Computed values

- GaAl5Sb6 (space group P3m1), neutral Al-on-Sb antisite (site 1 of 6), 48-atom cell: DFT (LDA) calculated gap between filled and empty levels 0.000 eV
- tetragonal RuIrZnSn (space group No. 99), (110) face, 6.6 Å thick: DFT-PBEsol surface energy 1.56 J/m²
- rhombohedral Sn₄GeSi₃ (space group No. 160), In atom occupying a Sn lattice site (InSn) (site 1 of 4), doped with 25% indium and biaxially strained by +1% in the (0001) plane: DFT-r2SCAN density of states within about 0.4 eV of the Fermi level 0.208 states/eV per atom
- trigonal ScGaN₂ (space group No. 156), neutral Li at an interstitial site (Liᵢ), relative to the pure elements, supercell of 36 atoms: DFT-PBEsol formation energy 1.20 eV
- trigonal Co₂NiSi₆ (space group No. 164), (10-10) face, 6.6 Å thick: DFT-PBE density of states within about 0.2 eV of the Fermi level 0.517 states/eV per atom
- orthorhombic Sn₂GeSiO₈ (space group No. 44): r2SCAN+D3(BJ)-ATM formation energy -2.06 eV per atom
- TiVO4 (space group P-421m): DFT-PBEsol density of states within about 0.4 eV of the Fermi level 0.395 states/eV per atom, spin polarisation near the Fermi level 81.12 %, largest spin moment on one atom 0.925 μB
- TaAs (space group P-6m2): PET-OMat-S (machine-learned potential) volume 17.6 Å³ per atom
- ZrTaSi2 (space group R-3m), Hf substituting for Zr, 1 in 7: DFT-PBEsol density of states within about 0.4 eV of the Fermi level 0.504 states/eV per atom
- rhombohedral SrSi₂ (space group No. 166), (11-20) face, 3.9 Å thick: r2SCAN+D3(BJ) calculated band gap 0.00 eV; vs measured: bulk SrSi2 (SrSi2 type, P4332): band gap = 0.04 eV (thermal gap from carrier density at 180-300 K, Hall carrier density)
- monoclinic Al₄PAsSb₂ (space group No. 6): DFT-PBEsol volume 25.2 Å³ per atom
- cubic Laves phase NbCo₂, Zr atom occupying a Nb lattice site (ZrNb), 1 of 8 replaced: SevenNet-0 (machine-learned potential) substitution energy -0.32 eV
- monoclinic MoSSe (space group No. 8): rev-vdW-DF2 hole mass (harmonic mean over directions) 0.884 m_e
- cubic Na₃Bi (space group No. 225), neutral Bi-site vacancy (VBi), 32-atom host supercell, Bi-rich regime: DFT (LDA) (remark: doubtful: it includes the strain energy of another functional's geometry) formation energy 2.40 eV
- trigonal HfTiN₂ (space group No. 164), (10-10) face, 5.3 Å thick: DFT-PBE work function 3.93 eV
- MnFe6 (space group C2/m), (001) surface, 7.2 Å film: DFT-PBEsol (remark: doubtful) density of states within about 0.2 eV of the Fermi level 2.124 states/eV per atom
- GaSb: DFT-r2SCAN (remark: doubtful: the gap is so narrow that the bands may be crossed or inverted) calculated band gap 0.14 eV; vs measured: band gap = 0.75 eV (zincblende, 300 K)
- orthorhombic HfN (space group No. 71): DFT (LDA) density of states within about 0.4 eV of the Fermi level 0.290 states/eV per atom
- BP (space group P63/mmc), sheet, 1 layer: rev-vdW-DF2 ionization energy 5.24 eV
- InTe (space group I4/mcm), (101) surface, 8.1 Å film: DFT-PBEsol ionization energy 4.25 eV
- monoclinic HfZrO₄ (space group No. 7), (010) face, 15.1 Å thick: SevenNet-l3i5 (machine-learned potential) surface energy 1.62 J/m²
- monoclinic LuTiO₃Cl (space group No. 12), (100) face, 4.8 Å thick: DFT-PBE surface energy 0.74 J/m²
- D022 TiAl3 (space group I4/mmm), (100) surface, 3.8 Å film: DFT-PBEsol mean distance to the nearest neighbour 2.691 Å, distance between the film's outermost nuclei 2.071 Å, shortest distance between two atoms 2.675 Å
- cubic Laves phase CeAl₂, neutral Al-site vacancy (VAl), 24-atom host supercell, Al-rich regime: PET-OMat-S (machine-learned potential) formation energy 1.73 eV
- BAlN2 (space group Pmn21): DFT-PBEsol formation energy -1.16 eV per atom
- orthorhombic NiSnO₂Cl₂ (space group No. 25), 2D sheet, 1-layer: rev-vdW-DF2 cleavage energy 0.33 J/m²
- tetragonal Mg₃Zn₂O₅ (space group No. 139), (110) face, 8.6 Å thick: DFT-PBE surface energy 0.75 J/m²
- monoclinic Ti₂GeSi₃ (space group No. 5), (100) face, 8.5 Å thick: DFT-PBE surface energy 1.67 J/m²
- monoclinic Sn₄SSeTe₂ (space group No. 10), neutral S-site vacancy (VS), 32-atom supercell, -1.5% in-plane biaxial strain, (001)-oriented in the ordered crystal's frame, pure-element reservoirs: DFT-PBE formation energy 1.83 eV
- hexagonal Re (space group No. 194), (10-11) face, 8.7 Å thick: EAM (force field) surface energy 2.54 J/m²
- PdAu (space group R-3m), Ag substituting for Au, 1 in 16: PET-OMat-S (machine-learned potential) substitution energy -0.03 eV
- orthorhombic Ga₃AsN₂ (space group No. 36), (110) face, 10.3 Å thick: r2SCAN+rVV10 (remark: doubtful: it includes the strain energy of another functional's geometry) surface energy 1.12 J/m²